isolated neutral Ca–La atom pair, energies in the center-of-mass system, collision at zero impact parameter, lowest state found by scalar-relativistic CCSD(T) (remark: not checked against measurements; less sure, as one determinant describes the pair poorly) → classical turning point at 1 eV 2.612 Å, classical turning point at 3 eV 2.195 Å
isolated neutral H–Ir atom pair, energies in the center-of-mass system, collision at zero impact parameter, lowest state found by scalar-relativistic CCSD(T) (remark: not checked against measurements) → classical turning point at 300 eV 0.373 Å, classical turning point at 1000 eV 0.2243 Å, classical turning point at 3000 eV 0.1307 Å